DFT results

We ran HISS on interstitial O atom in the vicinity of the a-Al₂O₃/a-InGaZn₄O₇ interface (0.1 Å from interface 1 in a-Al₂O₃, bonded to 2 O for q = +2 and to 2 Al + 3 Zn for q = -2) (remark: one site in one model; not converged with the cell's size; its depth differs with its charge; the same calculation in HSE06 missed its lab check) and found that its effective correlation energy U_eff at charge state +1 is -1.01 eV.

When cobalt in an interstitial position (Coᵢ) in triclinic ordered GeSe₀.₇₅S₀.₂₅ in No. 2 (alloy with ordered site occupancies) is calculated with r2SCAN+rVV10 with HSE06 band edges (remark: a lower state may be missing; less sure for a partly filled d or f shell; a charge may not be stable), the transition level ε(+/2+) measured from the VBM is 0.17 eV, the transition level ε(+/2+) measured down from the CBM is 1.28 eV, the transition level ε(0/+) measured from the VBM is 0.74 eV, the transition level ε(0/+) measured down from the CBM is 0.72 eV, the transition level ε(-/0) measured from the VBM is 0.81 eV and the transition level ε(-/0) measured down from the CBM is 0.65 eV.

When beryllium on the zinc site (Be_{Zn}) in rhombohedral zinc indium gallium oxide (ZnInGaO₄) in No. 160 (ordered structure, neutral charge state, defect concentration 1×10²⁰ cm⁻³) is calculated with PBEsol (partly with r2SCAN force constants) + T-matrix and Boltzmann transport (remark: the same calculation in r2SCAN missed its lab check; the real, disordered material conducts heat much less well), the phonon thermal conductivity parallel to the c-axis at room temperature is 15.6 W m⁻¹ K⁻¹.

When Os on Ti's site in rutile TiO2 in P42/mnm (charge +1, spin 3/2, about D2h symmetry, nucleus: Ti with 6 O at 1.91 to 2.01 Å, 3.6 Å from the atom with the most spin, mean of 4 alike) is calculated with HSE (remark: hardly checked against measurements for such a metal), the ⁴⁷Ti isotropic hyperfine coupling constant is -0.28 MHz and the axial component of the ⁴⁷Ti hyperfine tensor, (A∥ − a_iso)/2 is -0.18 MHz.

When molybdenum on the tin site (Mo_{Sn}) in tetragonal rutile SnO₂ (charge 0, spin 1, about C2h symmetry, nucleus: Sn with 6 O at 2.06 to 2.07 Å, 3.72 Å from the atom with the most spin, mean of 2 alike) is calculated with HSE (remark: the isotropic part lacks core polarization), the ¹¹⁹Sn isotropic hyperfine parameter is -84.0 MHz and the ¹¹⁹Sn dipolar hyperfine coupling T (A∥ = a_iso + 2T) is -2.29 MHz.

We ran LAK with a full core hole on r2SCAN geometries on an O atom (neighbours In at 2.05 Å (which has 5 O), In at 2.08 Å (5 O), In at 2.12 Å (6 O)) in indium gallium oxide (amorphous, 3 In per 1 Ga) (pristine structure from quench run 5, 1 eV line broadening, absolute energy scale set by the measured peak of ZnO) (remark: such values missed their lab check; a learned potential made the glass) and found that its photon energy at which the O K-edge absorption cross section first reaches 0.25 Mb is 531.59 eV, its normalized first moment of the O K-edge XAS spectrum over 528–548 eV is 538.28 eV, its photon energy of the 1st of 3 absorption maxima at the oxygen K edge is 533.7 eV, its O K-edge NEXAFS peak energy (2nd peak out of 3) is 536.1 eV and its O K-edge absorption peak energy (3rd of 3 peaks) is 540.7 eV.

When the first transition state in the aqueous cleavage of the Si-O bond of Si(CH2CH2CF3)(CH3)2-OSiH3 (a cluster model of a silylated oxide or low-k film) by acid hydrolysis with H3O⁺ (3 further explicit waters, etchant at 1 mol/L, associative path; at this point: Si-O forms and H transfer) is calculated with ωB97M-V/SMD//B3LYP-D4, the Wiberg bond index (WBI) for the Si-O bond to the departing group is 0.43, the q_IAO(central Si) is 1.50 e, the intrinsic atomic orbital (IAO) charge of the departing oxygen is -0.85 e and the Si-O Wiberg bond order (forming bond) is 0.23.

When Ga on Nb's site in NbN in P-6m2 is calculated with RPBE on r2SCAN geometries (remark: not checked against measurements), the heat of solution of gallium (references: bulk Ga and bulk Nb) is 3.90 eV.

We ran HSE on germanium on the lanthanum site paired with nitrogen on the oxygen site (Ge_{La}–N_{O}) in A-La₂O₃ (charge +3, spin 1/2, on the O site with 4 La at a mean 2.39 Å, about C1 symmetry, nucleus: O with 1 N at 1.35 Å and 5 La at 2.76 to 3.17 Å, 1.35 Å from the atom with the most spin) and found that its isotropic ¹⁷O hyperfine constant A_iso is -29.8 MHz, its ¹⁷O anisotropic HFCC A_aniso (A∥ = A_iso + 2A_aniso) is -52.0 MHz, its eQV_zz/h at the ¹⁷O nucleus is -11.2 MHz, its quadrupolar asymmetry parameter η_Q is 0.80, its Voronoi spin population of the atom is 0.298 electrons and its spin-up minus spin-down s occupation in the atom's PAW sphere is 0.005 electrons.

We ran r2SCAN+rVV10 on the non-polar Pbcn phase of Hf₀.₅Zr₀.₅O₂ with 6.25% of the cations replaced by Sn (ε_xx = ε_yy = +2% referred to the polar phase's (111) plane, this phase's own lowest-energy orientation, one SQS realization, Hf₁₅Zr₁₅Sn₂O₆₄) and found that its crystal volume per cation-sublattice site is 35.99 Å^3 and its mean in-plane stress (tensile positive) is 2.1 GPa.

When the reaction Rh(C2H4)2(Cp)* → Rh(C2H4)2* + (Cp)* on Rh(111) precovered with 10.2 O per nm² (in-plane cell area 1.57 nm²) is calculated with optB88-vdW//rev-vdW-DF2 (remark: the same calculation in rev-vdW-DF2 missed its lab check on clean surfaces' barriers; the barrier may be too high, as the path starts above the reactants' lowest state; DFT didn't follow the whole path), the apparent activation barrier, referenced to the gas-phase reactant is 0.03 eV.

When the reaction SiH2Cl2* → SiHCl2* + H* on Si-terminated Mo3Si(110) precovered with 5.9 I per nm² (1.35 nm² cell) is calculated with rev-vdW-DF2, the r(Si···H) of the scissile bond in the transition structure is 1.87 Å, the magnitude of the imaginary frequency at the transition state in the rigid-slab approximation is 302 cm^-1, the net Bader charge of the adsorbate at the transition state is -0.41 e and the zero-point vibrational energy correction to the forward reaction barrier is -0.08 eV.